ZnO (P63mc) with Mo on 6.25% of the Zn sites (2.6×10²¹ cm⁻³), periodic array of neutral dopants, at the undoped r2SCAN lattice, no spin-orbit coupling
functional: HSE06 on r²SCAN geometries
remark: not checked against measurements; its carriers are neither clearly free nor bound
mean energy of the second-lowest majority-spin Mo d level in the conduction band (above the valence band edge): 4.15 eV
bottom of the second-lowest majority-spin Mo d level in the conduction band (above the valence band edge): 4.12 eV
top of the second-lowest majority-spin Mo d level in the conduction band (above the valence band edge): 4.16 eV
filling of the second-lowest majority-spin Mo d level in the conduction band: 1 %
share on Mo of the second-lowest majority-spin Mo d level in the conduction band: 67 %